Simulation summary

Compound & Symmetry & Functional & Result \\
\hline
ZrCo$_4$Ni & F$\bar{4}$3m, #216 & DFT (r2SCAN) & unscreened plasma energy of free electrons 3.44 eV; lowest plasmon 10.13 eV; plasmonic quality −ε1/ε2 at 633 nm 0.08; sunlight absorbed by an opaque piece 36 %; daylight through a 10 nm film 19 %; mean interband ε2 from 800 to 2500 nm 56 \\
RuZn13 & C2/m & DFT (r2SCAN) & unscreened plasma energy of free electrons 4.83 eV; least unscreened plasma energy over polarisations 4.51 eV; lowest plasmon 13.67 eV; sunlight absorbed by an opaque piece 36 %; daylight through a 10 nm film 13 %; width of hyperbolic range 0.00 eV \\
NbCo$_5$ & F$\bar{4}$3m, #216 & DFT (r2SCAN) & unscreened plasma energy of free electrons 3.06 eV; lowest plasmon 9.73 eV; plasmonic quality −ε1/ε2 at 633 nm 0.10; sunlight absorbed by an opaque piece 36 %; daylight through a 10 nm film 19 %; mean interband ε2 from 800 to 2500 nm 65 \\
Ca$_3$RhIn & Fmmm, #69 & DFT (r2SCAN) & unscreened plasma energy of free electrons 3.82 eV; least unscreened plasma energy over polarisations 2.86 eV; lowest plasmon 10.07 eV; plasmonic quality −ε1/ε2 at 633 nm 0.59; sunlight absorbed by an opaque piece 39 %; daylight through a 10 nm film 39 % \\
SrAg2AuIn & Imm2 & DFT (r2SCAN) & unscreened plasma energy of free electrons 5.39 eV; least unscreened plasma energy over polarisations 4.76 eV; lowest plasmon 7.31 eV; plasmonic quality −ε1/ε2 at 633 nm 1.5; sunlight absorbed by an opaque piece 26 %; daylight through a 10 nm film 38 % \\
Pt$_2$Cu$_3$Zn$_3$ & Pmmm, #47 & DFT (r2SCAN) & unscreened plasma energy of free electrons 6.64 eV; least unscreened plasma energy over polarisations 5.50 eV; plasmonic quality −ε1/ε2 at 633 nm 0.88; sunlight absorbed by an opaque piece 29 %; daylight through a 10 nm film 35 %; width of hyperbolic range 0.00 eV \\
Cu2GaSnTe4 & I-42m & r²SCAN+rVV10 & unscreened plasma energy of free electrons 2.35 eV; least unscreened plasma energy over polarisations 0.96 eV; lowest plasmon 15.44 eV; interband onset 0.65 eV; sunlight absorbed by an opaque piece 65 %; daylight through a 10 nm film 43 % \\
HfZr$_2$IrCu$_2$Al$_3$ & Amm2, #38 & DFT (r2SCAN) & unscreened plasma energy of free electrons 2.99 eV; least unscreened plasma energy over polarisations 2.51 eV; lowest plasmon 16.46 eV; sunlight absorbed by an opaque piece 46 %; daylight through a 10 nm film 26 %; width of hyperbolic range 0.00 eV \\
Sc$_4$Ir$_3$Pd & P4/mmm, #123 & DFT (r2SCAN) & unscreened plasma energy of free electrons 4.78 eV; least unscreened plasma energy over polarisations 4.13 eV; lowest plasmon 12.12 eV; plasmonic quality −ε1/ε2 at 633 nm 0.63; sunlight absorbed by an opaque piece 39 %; daylight through a 10 nm film 42 % \\
NiAuAs$_2$ & P$\bar{3}$m1, #164 & DFT (r2SCAN) & unscreened plasma energy of free electrons 5.76 eV; least unscreened plasma energy over polarisations 4.78 eV; lowest plasmon 17.22 eV; plasmonic quality −ε1/ε2 at 633 nm 0.47; sunlight absorbed by an opaque piece 34 %; daylight through a 10 nm film 20 % \\
TiMoAs$_2$ & P$\bar{3}$m1, #164 & DFT (r2SCAN) & unscreened plasma energy of free electrons 3.06 eV; least unscreened plasma energy over polarisations 2.86 eV; lowest plasmon 20.62 eV; plasmonic quality −ε1/ε2 at 633 nm 0.07; sunlight absorbed by an opaque piece 43 %; daylight through a 10 nm film 24 % \\
Ba$_2$ScZrSe$_6$ & Fm$\bar{3}$m, #225 & r²SCAN+rVV10 & unscreened plasma energy of free electrons 2.29 eV; lowest plasmon 0.87 eV; width of clear window above plasmon 0.51 eV; sunlight absorbed by an opaque piece 70 %; daylight through a 10 nm film 53 %; mean interband ε2 from 800 to 2500 nm 1.1 \\
Y2CoGe4 & Amm2 & DFT (r2SCAN) & unscreened plasma energy of free electrons 3.69 eV; least unscreened plasma energy over polarisations 2.37 eV; lowest plasmon 16.29 eV; sunlight absorbed by an opaque piece 49 %; daylight through a 10 nm film 25 %; width of hyperbolic range 0.00 eV \\
TmRh3B2 & P6/mmm, No. 191 & DFT (r2SCAN) & unscreened plasma energy of free electrons 4.93 eV; least unscreened plasma energy over polarisations 2.88 eV; lowest plasmon 13.02 eV; plasmonic quality −ε1/ε2 at 633 nm 0.11; sunlight absorbed by an opaque piece 40 %; daylight through a 10 nm film 29 % \\
Sr3In2Si2 & Immm & DFT (r2SCAN) & unscreened plasma energy of free electrons 2.41 eV; least unscreened plasma energy over polarisations 0.91 eV; lowest plasmon 0.69 eV; interband onset 0.70 eV; width of clear window above plasmon 0.01 eV; sunlight absorbed by an opaque piece 58 % \\
BaRhZn$_3$ & Imma, #74 & DFT (r2SCAN) & unscreened plasma energy of free electrons 3.29 eV; least unscreened plasma energy over polarisations 2.81 eV; lowest plasmon 11.35 eV; sunlight absorbed by an opaque piece 53 %; daylight through a 10 nm film 36 %; width of hyperbolic range 0.00 eV \\
CaNi$_2$Ge$_2$ & I4/mmm, #139 & DFT (r2SCAN) & unscreened plasma energy of free electrons 5.34 eV; lowest plasmon 16.06 eV; plasmonic quality −ε1/ε2 at 633 nm 0.20; sunlight absorbed by an opaque piece 41 %; daylight through a 10 nm film 45 %; width of hyperbolic range 0.00 eV \\
TiCoNiGa & F-43m & DFT (r2SCAN) & unscreened plasma energy of free electrons 3.06 eV; lowest plasmon 16.16 eV; sunlight absorbed by an opaque piece 51 %; daylight through a 10 nm film 20 %; mean interband ε2 from 800 to 2500 nm 13 \\
Nb$_6$VRh & Pm$\bar{3}$, #200 & DFT (r2SCAN) & unscreened plasma energy of free electrons 3.93 eV; lowest plasmon 10.40 eV; plasmonic quality −ε1/ε2 at 633 nm 0.25; sunlight absorbed by an opaque piece 32 %; daylight through a 10 nm film 12 %; mean interband ε2 from 800 to 2500 nm 68 \\
La$_2$NiRu & P2$_1$/m, #11 & DFT (r2SCAN) & unscreened plasma energy of free electrons 2.44 eV; least unscreened plasma energy over polarisations 1.74 eV; lowest plasmon 10.88 eV; plasmonic quality −ε1/ε2 at 633 nm 0.12; sunlight absorbed by an opaque piece 39 %; daylight through a 10 nm film 17 % \\
ReB2-type RuB$_2$ & - & DFT (r2SCAN) & unscreened plasma energy of free electrons 3.76 eV; least unscreened plasma energy over polarisations 2.27 eV; sunlight absorbed by an opaque piece 51 %; daylight through a 10 nm film 22 %; width of hyperbolic range 0.00 eV; mean interband ε2 from 800 to 2500 nm 24 \\
Sc$_3$VRu$_4$ & P4/mmm, #123 & DFT (r2SCAN) & unscreened plasma energy of free electrons 5.41 eV; least unscreened plasma energy over polarisations 4.05 eV; lowest plasmon 11.01 eV; sunlight absorbed by an opaque piece 40 %; daylight through a 10 nm film 18 %; width of hyperbolic range 0.00 eV \\
Sr$_2$RhCuZn$_6$ & Fm$\bar{3}$m, #225 & DFT (r2SCAN) & unscreened plasma energy of free electrons 3.51 eV; lowest plasmon 11.31 eV; sunlight absorbed by an opaque piece 49 %; daylight through a 10 nm film 31 %; mean interband ε2 from 800 to 2500 nm 23 \\
Ti$_5$Si$_3$B & P6$_3$/mcm, #193 & DFT (r2SCAN) & unscreened plasma energy of free electrons 3.02 eV; least unscreened plasma energy over polarisations 2.39 eV; lowest plasmon 18.37 eV; sunlight absorbed by an opaque piece 47 %; daylight through a 10 nm film 22 %; width of hyperbolic range 0.00 eV \\